{"formula": "Ta2VRh3Ni6", "sg": "C2/m", "xc": "r²SCAN", "crystallographic density Dx [g/cm³]": 11.85, "average nearest-neighbor distance ⟨dNN⟩ [Å]": 2.562, "cell parameter a [Å]": 9.107, "unit cell dimension b [Å]": 5.177, "unit cell dimension c [Å]": 6.385, "lattice angle β of the conventional cell [degrees]": 91.32}
{"formula": "monoclinic HfS4Se8Sn2Zr3", "sg": "Cm, no. 8", "xc": "r2SCAN+D3(BJ)", "crystallographic density Dx [g/cm³]": 5.428, "average nearest-neighbor distance ⟨dNN⟩ [Å]": 2.632, "cell parameter a [Å]": 37.06, "unit cell dimension b [Å]": 3.749, "unit cell dimension c [Å]": 6.484, "lattice angle β of the conventional cell [degrees]": 100.1}